Calculated properties

crystal, symmetry, case, functional, remark, total magnetization of the cell [μB], maximum atom-resolved spin moment [μB]
HfZrGe2O8, C2, "In substituting for Ge (site 1 of 2), 1 in 4", TPSS, -, 1, 0.100
MoSnS4, P-6m2, "point defect In(Sn), In doping level: 25%", PBE0, doubtful, 0.000, 0.000
Bi2O2Se, I4/mmm, "Sb substituting for Se, 1 in 5", PBEsol, doubtful, 0.999, 0.290
GaInP2, P3m1, "point defect V(In)^0 (site 1 of 2), supercell of 32 atoms", HSE06+D3(BJ), doubtful, 0.000, 0.000
AlCsO2, I4_1/amd, "point defect Si(Al), -1% (001) epitaxial strain, dopant fraction 1/8", PBEsol, doubtful, 0.178, 0.004
β-Si3N4, -, "point defect H(i)^0, supercell of 28 atoms", PBEsol+D3(BJ), doubtful, 0.000, 0.000
orthorhombic SiS2, -, "point defect P(S), 1 of 24 replaced", PBE+D3(BJ), -, 1.001, 0.313
MoW4S10, Cm, "point defect Mo(S)^0 (site 2 of 10), supercell of 30 atoms", LDA, -, 2, 1.703
ZrSiC2, P3m1, "point defect Nb(Zr) (site 1 of 3), Nb doping level: 16.7%", WC, "doubtful: the moment doesn't fit the electron count, so bands are partly filled on this k-mesh", 0.594, 0.291
Cs2ClBr, P4/mmm, "point defect V(Br)^0, +1.2% biaxial strain in the (001) plane, 32-atom supercell", PBE, -, 1, 0.137
Ge2TiSiN4O2, P1, "C substituting for N (site 2 of 4), 25% C", LAK, -, 1, 0.393
defect chalcopyrite CdGa2Se4, I-4, "neutral Ga vacancy (site 1 of 2), 35-atom cell", LDA, -, 1, 0.095
rhombohedral TiBaO3, R3m, "point defect La(Ba), La doping level: 25%", PBEsol, doubtful, 0.245, 0.054
VMgLiO4, Cmcm, "point defect Cd(Li), 1 of 4 replaced", PBE, -, 1, 0.609
ZnMgO2, P-4m2, "point defect Ag(Mg), 1 of 8 replaced", PBEsol+D3(BJ), -, 1, 0.319
Bi2ScSbTe6, Cm, "point defect Bi(Te)^0 (site 1 of 6), supercell of 30 atoms", PBE+D3(BJ), "doubtful: the moment doesn't fit the electron count, so bands are partly filled on this k-mesh", 0.525, 0.037
AlGaIn2P4, P3m1, "point defect Fe(Ga), 1 of 4 replaced", PBE, "doubtful: the moment doesn't fit the electron count, so bands are partly filled on this k-mesh", 4.708, 3.295
W2S3Se, P3m1, "vanadium-on-tungsten substitution (next to 6 S), V doping level: 25%", r²SCAN+rVV10, -, 0.950, 0.983
Mo3WS8, Imm2, "point defect Sb(Mo) (site 2 of 2), 1 of 6 replaced", PBE, doubtful, 0.130, 0.040
Sc4YN5, C2/m, "point defect C(N) (next to 6 Sc), 1 of 15 replaced", r2SCAN, "doubtful: the moment doesn't fit the electron count, so bands are partly filled on this k-mesh", 0.629, 0.154
Sb2Se2Te, -, "point defect Cl(Te) in a sheet, +1.5% in-plane biaxial strain, 1 in 7 substituted", PBE, doubtful, 0.286, 0.010
Al2GaInN4, P3m1, "point defect Zn(Ga), 1 of 4 replaced", PBEsol, doubtful, 0.123, 0.022
Li4AgCl5, R-3m, "Hg substituting for Li (site 2 of 2), 1 in 12", HSE06, doubtful, 0.500, 0.206
C, -, "point defect N(C) in a sheet, 12.5% N-doped, at an in-plane biaxial strain of +1.5%", PBE, doubtful, 0.167, 0.015